Computed values

When Co3V [I4/mmm] is calculated with PBEsol, the total magnetic moment per atom is 0.47 μ_B/atom.
We ran LAK on FeMnPdNi [Pmmm] and found that its total magnetic moment per atom is 1.99 μ_B/atom.
When B2CoFe [Pmn21] is calculated with RPBE, the total magnetic moment per atom is 0.28 μ_B/atom.
When Co2PdPtNi2 [P3m1] (1 + 1 superlattice) is calculated with PBEsol, the total magnetic moment per atom is 0.93 μ_B/atom.
We ran LAK on CuFe2Ni4Pt [P2/m] (m/n superlattice, m = 1, n = 1) and found that its total magnetic moment per atom is 1.19 μ_B/atom.
When B4Fe2NiPt [Pm] (m/n superlattice, m = 2, n = 2) is calculated with PBEsol, the total magnetic moment per atom is 0.05 μ_B/atom.
When an atomically thin sheet of Cr2S2Se (bilayer, one layer rotated by 180°, S directly above Cr) is calculated with LDA (VWN), the total magnetic moment per atom is 0.80 μ_B/atom.
When Co2Fe2Ni2PdPt [Pmmm] (m/n superlattice, m = 2, n = 2) is calculated with PW91, the total magnetic moment per atom is 1.38 μ_B/atom.